Simulation summary

1. Cs2AgGaCl6 (space group P4/mmm), at 4 GPa: DFT-PBE electronic density of states near the Fermi level (within about 0.2 eV) 0.102 states/eV per atom
2. RuCo2PtAl4 (space group Cmmm), -1.5% biaxial strain in the (001) plane, other dimensions held: DFT-PBEsol electronic density of states near the Fermi level (within about 0.2 eV) 0.333 states/eV per atom, strain-induced change in total energy 8.619 meV atom⁻¹, average of the two in-plane principal stresses (tension taken as positive) -7.606 GPa
3. cubic ScC (space group #225), same cell size and shape as NbC: rSCAN electronic density of states near the Fermi level (within about 0.2 eV) 0.585 states/eV per atom, ⟨v_F⟩ 6.587 10⁵ m/s
4. Ag2CoGeO4 (space group P-3m1), +2% biaxial strain in the (10-10) plane, other dimensions held: DFT (LDA) electronic density of states near the Fermi level (within about 0.2 eV) 0.323 states/eV per atom
5. NiCu4Zn5 (space group P4/mmm), -0.8% biaxial strain in the (001) plane: DFT-PBE electronic density of states near the Fermi level (within about 0.2 eV) 0.333 states/eV per atom, average of the two in-plane principal stresses (tension taken as positive) -0.143 GPa
6. tetragonal LaTiSi (space group #109): DFT (LDA) electronic density of states near the Fermi level (within about 0.2 eV) 1.499 states/eV per atom
7. cubic YTiFe4 (space group #216): DFT-r2SCAN (remark: doubtful) electronic density of states near the Fermi level (within about 0.2 eV) 0.375 states/eV per atom, spin polarization near E_F -29.96 %, maximum atom-resolved spin moment 2.395 Bohr magnetons
8. AuGa3 (space group P63/mmc): r2SCAN+D4 (remark: doubtful) electronic density of states near the Fermi level (within about 0.2 eV) 0.320 states/eV per atom